Calculated properties

With r²SCAN + Kubo-Greenwood on PBEsol geometries, we obtain for amorphous Ti72W18N10 (melt-quenched, atoms at rest) (remark: this method missed its lab check on glasses; a learned potential made the glass) an electrical resistivity in the T → 0 limit of 166 μΩ-cm.